At the r²SCAN level, AlU2C (space group P6_3/mmc) shows a highest magnetic moment on any atom of 1.11 μ_B, a saturation magnetization of 0.00 T, an abs(P(E_F)) of 0.00 % and a ferromagnetic stabilization energy relative to the lowest competing magnetic order of -13 meV per magnetic atom.

According to r²SCAN, Ir3CsO6 (space group P6_3/m) (remark: the magnetic order is undecided) has a highest magnetic moment on any atom of 0.11 μ_B, a saturation magnetization of 0.04 T, an abs(P(E_F)) of 34 % and a ferromagnetic stabilization energy relative to the lowest competing magnetic order of 0.0 meV per magnetic atom.

At the r²SCAN level, TiAg (space group P-3m1) shows a highest magnetic moment on any atom of 0.49 μ_B, a saturation magnetization of 0.00 T, an abs(P(E_F)) of 0.00 % and a ferromagnetic stabilization energy relative to the lowest competing magnetic order of -8 meV per magnetic atom.

At the r²SCAN level, GaNi3Mn2 (space group Immm) shows a highest magnetic moment on any atom of 3.76 μ_B, a saturation magnetization of 1.53 T, an abs(P(E_F)) of 51 % and a ferromagnetic stabilization energy relative to the lowest competing magnetic order of 23.3 meV per magnetic atom.

According to PBEsol, TaCo2K3N4 (space group P-1) has a highest magnetic moment on any atom of 1.23 μ_B, a saturation magnetization of 0.00 T and a ferromagnetic stabilization energy relative to the lowest competing magnetic order of -130 meV per magnetic atom.

According to r²SCAN, Sn6Co4Tm (space group I-42m) (remark: 4f moments left out) has a highest magnetic moment on any atom of 0.38 μ_B, a saturation magnetization of 0.07 T, an abs(P(E_F)) of 17 % and a ferromagnetic stabilization energy relative to the lowest competing magnetic order of 7 meV per magnetic atom.

At the r2SCANh level, NiAl6TiO12 (space group R-3) (remark: the magnetic order is undecided) shows a highest magnetic moment on any atom of 1.67 μ_B, a saturation magnetization of 0.00 T and a ferromagnetic stabilization energy relative to the lowest competing magnetic order of -1 meV per magnetic atom.

At the r²SCAN level, Sc19CsC14 (space group I4/m) shows a highest magnetic moment on any atom of 0.12 μ_B, a saturation magnetization of 0.04 T and an abs(P(E_F)) of 100 %.

According to r2SCAN+U, Mo2CuO6 (space group P-1) has a highest magnetic moment on any atom of 0.34 μ_B, a saturation magnetization of 0.00 T and a ferromagnetic stabilization energy relative to the lowest competing magnetic order of -84.2 meV per magnetic atom.

At the HSE06 level, FeMgTbBaO5 (space group P4mm) (remark: 4f moments left out) shows a highest magnetic moment on any atom of 3.78 μ_B, a saturation magnetization of 0.00 T and a ferromagnetic stabilization energy relative to the lowest competing magnetic order of -175 meV per magnetic atom.

At the r2SCAN+U level, Fe9O10 (space group P-1) shows a highest magnetic moment on any atom of 3.63 μ_B, a saturation magnetization of 0.00 T and a ferromagnetic stabilization energy relative to the lowest competing magnetic order of -92 meV per magnetic atom. Measurements on Fe0.9O (alloy, Fm-3m) find a saturation magnetisation of 0.276 T (low temperature, anomalous ferromagnetic-like off-stoichiometric sputtered film, antiferromagnetic in bulk, SQUID magnetometry).

According to r²SCAN, BeNiCoSi (space group P4/nmm) has a highest magnetic moment on any atom of 0.71 μ_B, a saturation magnetization of 0.22 T, an abs(P(E_F)) of 27 % and a ferromagnetic stabilization energy relative to the lowest competing magnetic order of 28 meV per magnetic atom.